| compound | space group | system | theory | result |
|---|---|---|---|---|
| YAl7N8 | Cm | (001) surface, ending in YAlN2 over Al2N2, from the bulk band edges | r2SCAN | E_vac − E_CBM -0.38 eV |
| cubic LiRuIn₂ | Fm-3m, No. 225 | (111) surface, terminated by a half-occupied layer of Li over In | r2SCAN | mean tensile surface stress (τ_11 + τ_22)/2 1.8 N/m |